First-principles data

optB88-vdW//rev-vdW-DF2 predicts that the reaction Ru(CH2CHCH2)2(cod)* + O* → Ru(CH2CHCH2)(CH2CCH2)(cod)* + OH* on Ru(0001) (cod: 1,5-cyclooctadiene) (remark: the same calculation in rev-vdW-DF2 missed its lab check) has an energy barrier measured from the isolated adsorbed reactants of 1.48 eV.

optB88-vdW//rev-vdW-DF2 predicts that the elementary step RhCl(PF3)* + * → Rh(PF3)* + Cl* on Rh(211) (remark: this method puts whole depositions too far uphill) has a ΔE_rxn (species adsorbed separately) of -0.18 eV.

PBE0-D3(BJ)//ωB97X-D3(BJ) predicts that the EI fragmentation Fe(CO)4(NH3) + e⁻ → [CO]⁺ + Fe(CO)3(NH3) + 2e⁻ (gas phase) (remark: not checked against measurements; the double hybrid and the other functionals disagree) has a thermochemical threshold Eth(0 K) of 15.09 eV.

ωB97X-D3(BJ) gives the saddle point for the gas-phase BBr3 + SiH3N(CH3)2 → BBr2N(CH3)2 + SiH3Br ligand-exchange reaction (singlet pathway) a bond-forming Si···Br distance of 2.35 Å and a Mayer bond order of the incipient Si···Br bond of 0.85.

LAK + Boltzmann transport with a constant mean free path gives B2 CaPd (r2SCAN-relaxed structure) (remark: the same calculation in r2SCAN missed its lab check) an ordinary RH at 295 K (low-field limit, negative if electron-like) of -1.14 ×10⁻¹⁰ m³/C.

LAK on r2SCAN geometries predicts that an O atom (bonded to 3 In; 3.33 Å from the defect) at interstitial H (charge +1; as a hydroxyl; nearest metals Zn at 2.4 Å, Zn at 2.5 Å, Zn at 2.6 Å, In at 2.8 Å and In at 3.6 Å) in amorphous 4:2:3 indium-gallium-zinc oxide (remark: such values missed their lab check; a learned potential made the glass; includes a lasting rearrangement of the glass) has a ¹⁷O NMR quadrupolar coupling parameter C_Q of 3.77 MHz.

HSE06 at r2SCAN's lattice predicts that B on Si's site next to interstitial Li in α-quartz SiO2 (P3221) (charge 0, C1 but nearly C2 symmetry, local vibrational mode: the 2nd highest of 4, mostly of atoms other than the defect's B, in a phonon gap) (remark: its lab check passed, but had no case like this) has a mode frequency (harmonic) of 976 cm^-1.

DFT (PBEsol) gives the band of the bend of OH bonded to Si (mixed with the motion of the slab's own bonds; 4 modes per cell) on Si(100)-(2×1), with one OH and one H on each dimer, and every OH on the same side of the row (1.2 nm² cell) an intensity-weighted centroid of the harmonic frequencies of 890 cm^-1.

r2SCAN+rVV10 predicts that the ligand transfer O* + Hhfac → O-H* + hfac*, which hands hfac to a top Cu atom (originally bonded to 3 O) on (111)-oriented CuO with a clean surface (cell area 1.39 nm²) (remark: r2SCAN+rVV10 distorts this crystal's cell) has a bond length of the newly formed O–Cu bond in the product state of 2.19 Å and a bond length of the newly formed H–O bond in the product state of 0.97 Å.

PBE0-D3(BJ)//ωB97X-D3(BJ) predicts that CoOBr2 → CoOBr + Br (gas phase) (remark: not checked against measurements; the double hybrid and the other functionals disagree) has a bond dissociation energy at 0 K of 1.32 eV.

DFT (r2SCAN) predicts that a N interstitial defect (N_i) in IrAl (Pm-3m, cubic) (NH3 and H2 partial pressures of 1 bar each, compound formation neglected) (remark: not checked against measurements; the real crystal is probably full of vacancies, unlike this ideal one) has a log₁₀ solubility of N (N/host atomic ratio) at 100 °C of -52.4, a log₁₀ solubility of N (N/host atomic ratio) at 400 °C of -28.1 and a log₁₀ solubility of N (N/host atomic ratio) at 800 °C of -16.7.

PBEsol + defect scattering theory gives B on Cu's site in Cu (Fm-3m) a residual resistivity per atomic percent in the dilute limit of 2.52 μΩ cm per at.%.